Calculated properties

| Crystal | Symmetry | Case | Functional | Remark | Surface energy per unit area [J/m2] |
|---|---|---|---|---|---|
| YNbSi | P4/nmm | (100) surface, 11.9 Å film | hybrid DFT (HSE06) | doubtful: it includes the strain energy of another functional's geometry | 1.89 |
| NbWMo4 | Cmm2 | (010) surface, 4.5 Å film | DFT (r2SCAN) | - | 2.90 |
| Cd3HgS3Se | Cm | (010) surface, 6.3 Å film | vdW-DF2 | doubtful: it includes the strain energy of another functional's geometry | 0.36 |
| (100) Hg3ZnSe4 surface | I-42m, No. 121 | film thickness 6.0 Å | PET-MAD-S 1.6 (machine-learned potential) | - | 0.49 |
| (010) In3GaNAs3 surface | Cm, No. 8 | film thickness 6.0 Å | PET-OMat-S (machine-learned potential) | - | 0.45 |
| (100) V5Ga3 surface | I-4m2, No. 119 | film thickness 7.3 Å | PET-OMAD-S (machine-learned potential) | - | 2.20 |
| (100) RbLiSe surface | P4/nmm, No. 129 | film thickness 11.4 Å | SCAN | doubtful: it includes the strain energy of another functional's geometry | 0.39 |
| (11-20) Ti3TaGa2C2 surface | P3m1, No. 156 | film thickness 7.6 Å | r2SCAN+SOC | doubtful: it includes the strain energy of another functional's geometry | 2.62 |